First-principles data

V₆PdSb (#200), Pt replacing Pd (Pt_Pd), 1 of 4 replaced
functional: r2SCAN
remark: doubtful: it includes the strain energy of another functional's geometry
substitution energy E_sub: -1.36 eV

AgHg₂AlS₄ (#121), Zn replacing Ag (ZnAg), 1 of 5 replaced
functional: BLYP
substitution energy E_sub: -0.36 eV

In₄N₂PAs (#156), Ge replacing P (GeP), 1 of 4 replaced
functional: PET-MAD-S 1.6 (machine-learned potential)
substitution energy E_sub: 1.56 eV

Cu3Au-type Pt₃Sn, Be replacing Sn (BeSn), 1 of 8 replaced
functional: r2SCAN
substitution energy E_sub: 0.52 eV